According to transition-state theory on ωB97M-V//r²SCAN+rVV10, HfCl4 adsorbed on a full inhibitor layer of (dimethylamino)trimethylsilane (bound by SiMe3(NMe2) + H* → SiC3H9* + C2H7N; 3.4 per nm²) on amorphous InGaZnO4 with 6.9 OH per nm² (1.16 nm² cell) (remark: not checked against measurements; one patch of a glass that a learned potential made; the slab has a lower form; with estimated vibrations) has a log10 of the rate coefficient for molecular desorption in s⁻¹ at 150 °C of 12.7.
At the r2SCAN level, P42/mnm SnO2 with [Sb_Sn] = 1.7×10²¹ cm⁻³ (6.25% of Sn sites) (periodic array of neutral dopants, at the undoped r2SCAN lattice, no spin-orbit coupling) (remark: not checked against measurements) shows a valence-band shift ΔE_v relative to the undoped crystal, aligned at the host cores of -0.065 eV, a VBM spectral weight of 99 %, a Sb-projected weight of the valence-band edge of 0.0 %, a ΔE_CBM (doped minus undoped, host cores aligned) of -0.261 eV, a CBM spectral weight of 97 % and a Sb-projected weight of the conduction-band edge of 7.4 %.
At the ωB97M-V//ωB97X-D3(BJ) level, gaseous ReO(OH) (name: hydroxooxorhenium) shows a weight of Re-centered 5d orbitals in the relaxed anion's excess-electron orbital of 99 % and a root-mean-square radius of the excess electron's orbital at the optimized anion geometry of 1.2 Å.
At the HSE06//r²SCAN+rVV10 level, the removal of one surface atom as SiH2(g) on H-covered Si(111) at 7.8 H atoms/nm², starting from the clean (2×2) reconstruction with adatoms and rest atoms (1.53 nm² cell) (remark: not checked against measurements; a rebuilt layer, which a real surface needn't reach; an upper bound) shows a removal energy at the easiest site found, with any ligands taken from the surface of 4.66 eV.
At the PBEsol on r²SCAN+rVV10 geometries level, a SrTiO3/LaAlO3 superlattice (perovskite structure, (111) orientation) (1 and 1 cation planes in turn, stress-free, space group I-4, pseudocubic axes a ≤ b ≤ c) (remark: not checked against measurements; its symmetry isn't settled) shows an average aluminum Born charge along a of 3.81 e, an average Born effective charge of Al along the b axis of 3.81 e, a mean cc component of the Born effective charge tensor of Al of 3.84 e, an average titanium Born charge along a of 5.36 e, an average Born effective charge of Ti along the b axis of 5.36 e and a mean cc component of the Born effective charge tensor of Ti of 5.37 e.
At the r²SCAN+rVV10 level, hexagonal wurtzite AlN containing boron on 16.7% of cation sites, arranged as whole columns along [0001] (stress-free, Al40B8N48 cell) shows an average Bader charge of Al of 2.50 e, an average Bader charge of B of 2.21 e and an average Bader charge of N of -2.45 e.
At the r²SCAN ΔSCF on r²SCAN+rVV10 geometries level, a C atom (bonded to H and 2 C, and to Rh of the surface; one of 5 alike) of intact adsorbed aniline on pristine rhodium (111) substrate (coverage 1.01 per nm²) (remark: its lab check passed, but had no case like this) shows a C 1s binding energy (referenced to the Fermi level, calibrated to one measured line) of 284.34 eV.
At the optB88-vdW//rev-vdW-DF2 level, the reaction iPr-amd* → CH3CH(CH2)NC(CH3)NCH(CH3)CH3* + H* on Co/Si-terminated CoSi(100) (iPr-amd: N,N'-diisopropylacetamidinate) (remark: not checked against measurements) shows a reaction energy for separately adsorbed reactants and products of 0.11 eV.
According to transition-state theory on rev-vdW-DF2//r²SCAN+rVV10 (no better than guessing on published processes), the initial uptake of bis(ethylcyclopentadienyl)ruthenium after the inhibitor acetylacetone (enol) (100 Pa; a full layer wherever it stays) on bare W(110) against SiOCH (modelled by methylated amorphous SiO2 with 2.8 Si-CH3 and 1.4 OH per nm²) (precursor at 10 Pa) (remark: this method missed its lab check on sticking probabilities; first steps on ideal surfaces, not a film's selectivity; one patch of a glass that a learned potential made; the limits are for a further step that takes 1 s or no time; the slab may have a lower form; this approach missed its lab check on selectivity; uptake on SiOCH may be too high; uptake on W(110) may be too high) has a lower limit of log_10[R_uptake(W(110))/R_uptake(SiOCH)] at 150 °C of 0.2 and an orders of magnitude by which uptake on W(110) is faster than on SiOCH at 150 °C, upper limit of 3.2.
According to PBEsol on r²SCAN geometries, the I1-type BSF on (0001) in gallium nitride (GaN) (P63mc) (under 3% compressive strain along the plane's normal, counting the work against that constant stress) (remark: not checked against measurements) has a planar fault energy of 26.8 mJ/m².
At the transition-state theory with Eckart tunneling on CCSD(T)//ωB97X-D3(BJ) level, the gas-phase insertion Ti(CH3)Cl3 + SiH2 → Ti(SiH2CH3)Cl3 (remark: the same calculation in ωB97M-V missed its lab check on rates; overstated, as the saddle lies below the reactants; may be far slower at low pressure; its basis overbinds saddles with such heavy atoms, so the barrier is probably too low) shows a log10 of the high-pressure-limit rate constant (cm³ molecule⁻¹ s⁻¹) at 100 °C of -13.5, a log10 of the high-pressure-limit rate constant (cm³ molecule⁻¹ s⁻¹) at 200 °C of -13.4, a log10 of the high-pressure-limit rate constant (cm³ molecule⁻¹ s⁻¹) at 300 °C of -13.4 and a log10 of the high-pressure-limit rate constant (cm³ molecule⁻¹ s⁻¹) at 400 °C of -13.3.
According to r²SCAN + Boltzmann transport with a constant mean free path, BaSb2 (P21/m) (r2SCAN structure, axes b < a < c) (remark: this method missed its lab check; without dispersion, so weakly bound layers or chains may lie too far apart; its Fermi surface is small, so slight doping could change this greatly) has an ordinary ⟨R_H⟩ (295 K, B → 0, orientation average) of -194 ×10⁻¹⁰ m³/C.
According to transition-state theory on r²SCAN+rVV10, the reaction O-H* + Ru(PhEt)(Et-chd) → O-Ru(PhEt)(Et-chd·H)* (Ru(PhEt)(Et-chd) = (1-ethyl-1,4-cyclohexadiene)(ethylbenzene)ruthenium) at a full inhibitor layer of butylphosphonic acid (bound by BuPO3H2 + OH* → PC4H10O3* + H2O; 3.4 per nm²), less one molecule per cell, on amorphous SiO2 with 4.1 OH per nm² (1.45 nm² cell, gas at 10 Pa) (remark: not checked against measurements; a spectator ligand has slipped on or left its metal; an unconfirmed saddle; one patch of a glass that a learned potential made; the product can fall back, so it assumes a further step that takes 1 s; the slab has a lower form; with estimated vibrations) has a log10 of the net turnover frequency in s⁻¹ at 150 °C, neglecting competing reactions of -26.8, a log10 of the net turnover frequency in s⁻¹ at 250 °C, neglecting competing reactions of -24.9 and a log10 of the net turnover frequency in s⁻¹ at 350 °C, neglecting competing reactions of -23.5.
According to rev-vdW-DF2, the formation of surface-bound EtCp and one O adatom from the adsorbed ring species cyclo[C(CH2CH3)CHCH(O)CHCH] on Ru(10-11) (remark: this method missed its lab check) has a forward barrier E_a,fwd, referenced to the adsorbed reactant of 0.54 eV.
At the LDA level, perovskite SrTiO3:La,N (1 La_Sr + 1 N_O per 4 f.u.) (lowest arrangement found, stress-free, space group P1, pseudocubic axes a ≤ b ≤ c) (remark: the same calculation in PBEsol on the r2SCAN+rVV10 structure missed its lab check) shows a clamped-ion permittivity ε_∞,a of 6.56, an electronic dielectric constant ε_∞ along b of 6.55 and a cc component of the high-frequency dielectric tensor ε_∞ of 7.60.
According to r²SCAN+rVV10, AlN (wurtzite), Zr content 12.5% of cation sites, compensating cation vacancies 4.17% of cation sites (stress-free, one quasi-random Al40Zr6N48 cell, lowest unconstrained path found for polarization reversal in 48 formula units) has a cell volume per cation at the saddle point of 22.07 Å³, a c/a at the transition state of 1.575 and a computed band gap (at the transition state) of 3.1 eV.
According to transition-state theory with Eckart tunneling on PBE0-D3(BJ)//ωB97X-D3(BJ), the gas-phase reaction Ti(N(CH3)2)4 + C6H5OH → Ti(OC6H5)(N(CH3)2)3 + HN(CH3)2 (second reactant: a molecular model of a phenolic hydroxyl; surface modeled: an oxidised carbon mask, or a resist) (remark: not checked against measurements; overstated, as the saddle lies below the reactants) has a log10 of the high-pressure-limit rate constant (cm³ molecule⁻¹ s⁻¹) at 100 °C of -13.3, a log10 of the high-pressure-limit rate constant (cm³ molecule⁻¹ s⁻¹) at 200 °C of -14.0, a log10 of the high-pressure-limit rate constant (cm³ molecule⁻¹ s⁻¹) at 300 °C of -14.3 and a log10 of the high-pressure-limit rate constant (cm³ molecule⁻¹ s⁻¹) at 400 °C of -14.6.
According to r2SCAN, W segregated to the coincidence interface between Ru(0001) and O-terminated alpha-quartz SiO2(0001) (one solute atom per 0.82 nm², matched at 13:4 surface cells, rotated by 13.9°, SiO2 strained by -0.9% and -0.9%) (remark: not checked against measurements; an idealized interface, with no sites tried inside the SiO2) has an E_seg at the most favorable segregation site, relative to a substitutional site in bulk Ru (negative if bound) of -1.25 eV.
At the rev-vdW-DF2//r²SCAN+rVV10 level, the reaction N-SiH3* + H → N-SiH2* + H2 (hydrogen abstraction by a radical; following N-H* + SiH3(NiPr2) → N-SiH3* + HNiPr2; the grafted Si is bonded to one NH of the surface) on β-Si3N4(0001) with 6.0 NH2 and 6.0 NH per nm² (1.50 nm² cell) (remark: not checked against measurements) shows a reaction energy from separated reactants to separated products of -0.87 eV, a pre-desorption reaction energy, from separated reactants to adsorbed products of -0.92 eV and a desorption energy E_des (gaseous product) of 0.05 eV.
At the HSE06 on r²SCAN+rVV10 geometries level, polar orthorhombic (Pca21) ZrO2 with Er on 6.25% of the cation sites and compensating vacancies on 1.56% of the O sites (stress-free, one quasi-random Zr30Er2O63 cell, uniform polarization reversal through the tetragonal structure) (remark: 4f levels left out) shows a computed band gap (at the transition state) of 5.2 eV.
At the r2SCAN level, interstitial H in a non-crystalline In-Ga-Zn mixed oxide (In:Ga:Zn = 2:3:1 by moles of metal) (charge 0, with H bonded to Zn at 1.76 Å, and 2.26 Å from the nearest O) (remark: a learned potential made the glass) shows a QTAIM charge of H of -0.08 e.
According to rev-vdW-DF2, a single Br_Si defect 4.4 Å beneath the Si-terminated t-WSi2(112) surface has a h_Br above the clean-surface top atomic plane of -4.32 Å, a Br displacement from the ideal lattice site of 0.09 Å, a d_min(Br–W) of 2.55 Å, a d_min(Br–Si) of 2.73 Å, an AIM atomic charge q_Br of -0.52 e and a maximum displacement of the host atoms of 0.30 Å.
According to HSE06, Ga on Hf's site next to a vacancy of O in HfZrO4 (Pc) (an ordered alloy, in its lowest form at each charge) (remark: the supercell may bias an open shell's anisotropy; not checked against measurements) has a change in defect formation energy at -1.5% volumetric strain under hydrostatic deformation, charge state +2, Fermi level at the VBM of -62 meV, a change in defect formation energy at +1.5% volumetric strain under hydrostatic deformation, charge state +2, Fermi level at the VBM of 31 meV, a formation energy at -2% (001) biaxial strain relative to the unstrained crystal, charge state +2, Fermi level at the valence band maximum of -249 meV, a formation energy at +2% (001) biaxial strain relative to the unstrained crystal, charge state +2, Fermi level at the valence band maximum of 67 meV, a change in defect formation energy at -1% strain under uniaxial stress along [100], charge state +2, Fermi level at the VBM of -4 meV and a change in defect formation energy at +1% strain under uniaxial stress along [100], charge state +2, Fermi level at the VBM of -13 meV.
At the HSE06 level, Rh6Sn4B (P63/mmc) (r2SCAN structure) shows an a-axis ρ₀λ figure of merit in the constant-mean-free-path approximation of 50.8 ×10⁻¹⁶ Ω m², a resistivity–mean free path product for transport along c, constant-λ approximation of 21.4 ×10⁻¹⁶ Ω m² and a ρλ (constant λ, from direction-averaged σ) of 34.9 ×10⁻¹⁶ Ω m².
At the optB88-vdW//rev-vdW-DF2 level, the splitting of cyclo[CH2CH2CHCHCH] into cyclopentadiene and atomic hydrogen on iridium (211) (all species adsorbed) (remark: the same calculation in rev-vdW-DF2 missed its lab check) shows a forward barrier E_a,fwd, referenced to the adsorbed reactant of 0.24 eV.
At the transition-state theory on optB88-vdW//r²SCAN+rVV10 level, the reaction [C4H9S]* + Ta(NMe2)5 → NMe2* + [C4H9S]Ta(NMe2)4 (Ta(NMe2)5 = pentakis(dimethylamido)tantalum) at a full inhibitor layer of butanethiol (bound by BuSH → C4H9S* + ½ H2; 6.1 per nm²), less one molecule per cell, on clean (111) surface of copper (1.48 nm² cell, gas at 10 Pa) (remark: not checked against measurements; a surface atom is drawn up, over an unknown barrier; an inhibitor lifts off the surface, over an unknown barrier; from a constrained structure, not a true saddle; includes a rearrangement of the surface; the final products' energy is unknown; the top may be a constrained point on the way into the layer; with estimated vibrations) shows a log10 of the net turnover frequency in s⁻¹ at 150 °C, neglecting competing reactions of -20.0, a log10 of the net turnover frequency in s⁻¹ at 250 °C, neglecting competing reactions of -16.5 and a log10 of the net turnover frequency in s⁻¹ at 350 °C, neglecting competing reactions of -14.1.
According to r²SCAN+rVV10 with HSE06 band edges, interstitial H in 2H-WSe2 (P63/mmc) (remark: not checked against measurements) has a (0/+) level relative to the valence band maximum of 1.17 eV and a (0/+) level's depth below the conduction band minimum of 0.33 eV.
At the r²SCAN+rVV10//rev-vdW-DF2 level, the elementary step SiI2CH2CHCH2* → CH2CHCH2* + SiI2* on Si-terminated PtSi(011) (b < a < c setting) (remark: the same calculation in rev-vdW-DF2 missed its lab check; a lower path, on which other bonds change too, may exist) shows a forward barrier E_a,fwd, referenced to the adsorbed reactant of 1.51 eV.
According to HSE06-D3(BJ)//r²SCAN+rVV10, the reaction N-AlMe2* + NH3 + NH3 → N-AlMe(NH2)* + CH4 + NH3 (co-reactant's ligand exchange; following N-H* + AlMe3 → N-AlMe2* + CH4; the grafted Al is bonded to one N and one NH2 of the surface) on AlN (10-10) surface, NH2:Al = 1:1 and H:N = 1:1 in the top layer, NH2 on Al and H on N (0.93 nm² cell) (remark: not checked against measurements) has an adsorption energy of both molecules together, before reaction, negative if bound of -0.80 eV, a reaction energy from separated reactants to separated products of -0.52 eV, a reaction energy for the lowest-energy site found, between separated reactants and separated products of -1.10 eV, a pre-desorption reaction energy, from separated reactants to adsorbed products of -1.25 eV and a total desorption energy of the two gaseous products of 0.73 eV.
According to ωB97M-V//ωB97X-D3(BJ), the gas-phase dissociation Mo(PhEt)(CO)2⁺ → Mo(CO)2 + PhEt⁺ (PhEt: ethylbenzene) (remark: not checked against measurements; a ground state's spin is unsure) has a dissociation energy D_0 of 5.17 eV.
According to r²SCAN+rVV10, the reaction Ru(tmm)(CO)3 → Ru(tmm)(CO)2* + CO (Ru(tmm)(CO)3 = tricarbonyl(trimethylenemethane)ruthenium) at a full inhibitor layer of acetic acid (bound by AcOH + OH* → C2H3O2* + H2O; 3.9 per nm²) on amorphous Ta2O5 film surface with an areal OH density of 4.7/nm² (1.27 nm² cell) (remark: an unconfirmed saddle; one patch of a glass that a learned potential made; the reference layer relaxed to a lower form; the slab has a lower form) has a transition-state Bader charge of the reacting O atom of -1.21 e, a transition-state Bader charge of the reacting Ru atom of 0.87 e and a transition-state Bader charge of the reacting C atom of 1.18 e.
According to PBEsol, SrTiO3 (Pm-3m) (cubic perovskite structure, in shear on (001) along [100], other stresses relaxed) (remark: in r2SCAN the structure is unstable, or nearly so, even before it's strained) has a true shear stress at a shear strain of 1.4% of 1.60 GPa, a true shear stress at a shear strain of 3.5% of 4.01 GPa, a true shear stress at a shear strain of 7% of 8.07 GPa, a true shear stress at a shear strain of 10.5% of 12.2 GPa, a true shear stress at a shear strain of 14% of 16.4 GPa and a true shear stress at a shear strain of 17.5% of 20.5 GPa.